{"compound": "LiIn₃AlP₃TeS", "space_group": "Imm2, No. 44", "system": "(001) facet", "method": "r²SCAN+rVV10", "surface energy [J/m²]": 0.51}
{"compound": "Sc₂Zn₂O", "space_group": "Fd3̄m, No. 227", "system": "(100) facet", "method": "r²SCAN+rVV10", "remark": "perhaps lowered by a distortion", "surface energy [J/m²]": 0.82}
{"compound": "CoAl₂", "space_group": "Fm3̄m, No. 225", "system": "(311) facet, ISPIN = 1", "method": "DFT (PBEsol)", "surface energy [J/m²]": 1.69}
{"compound": "Cs₄Te₂Se₃S", "space_group": "Pm, No. 6", "system": "(011) facet", "method": "r²SCAN+rVV10", "surface energy [J/m²]": 0.25}
{"compound": "Sc₃NiAl₃Ge₂", "space_group": "P6̄2m, No. 189", "system": "(112̄1) facet, ISPIN = 1", "method": "r2SCAN meta-GGA", "surface energy [J/m²]": 1.39}
{"compound": "BaNi₂P₈", "space_group": "Imm2, No. 44", "system": "(100) facet, ISPIN = 1", "method": "r2SCAN meta-GGA", "remark": "perhaps lowered by a distortion", "surface energy [J/m²]": 0.37}
{"compound": "ScZr₇Ru", "space_group": "R3, No. 146", "system": "(101̄1) facet", "method": "r2SCAN meta-GGA", "surface energy [J/m²]": 1.56}
{"compound": "LiMg₂SbP", "space_group": "Cm, No. 8", "system": "(111) facet", "method": "r²SCAN+rVV10", "surface energy [J/m²]": 0.66}
{"compound": "KIrO₂", "space_group": "R3̄m, No. 166", "system": "(0001) facet", "method": "r2SCAN meta-GGA", "remark": "may be polar", "surface energy [J/m²]": 1.80}
{"compound": "Cs₂Si₂Te₂Se₃", "space_group": "P2₁3, No. 198", "system": "(100) facet", "method": "r²SCAN+rVV10", "surface energy [J/m²]": 0.20}
{"compound": "V₃CoBe₃B₂", "space_group": "P6̄2m, No. 189", "system": "(112̄1) facet, ISPIN = 1", "method": "r2SCAN meta-GGA", "surface energy [J/m²]": 3.07}
{"compound": "RbVCl6", "space_group": "C2/c", "system": "(112) surface", "method": "r²SCAN+rVV10", "remark": "may be polar", "surface energy [J/m²]": 0.22}